Computed values

When MgZnF4 in No. 113 is calculated with GGA-PBE, the lattice constant a is 4.743 angstrom, the c lattice constant is 6.272 angstrom, the calculated density is 3.899 g/cc, the mean NN distance is 2.023 angstrom and the average distance from F to its 3 nearest neighbors is 2.045 angstrom.

When a neutral Ga vacancy in InGaSe2 in R3m (28-atom cell) is calculated with r2SCAN+D3(BJ), the mean radial shift ⟨Δr⟩ of the defect's first neighbours (negative if inward) is -0.538 angstrom and the maximum host-atom displacement is 1.192 angstrom.

When the (110) surface of tetragonal WSi2 in I4/mmm (9.0 Å film) is calculated with DFT-LDA, the DOS within ~0.2 eV of EF is 0.478 states/eV per atom.

When CrB-type ScSi is calculated with PET-MAD-S 1.6 (machine-learned potential), the average volume per atom is 18.0 A^3/atom.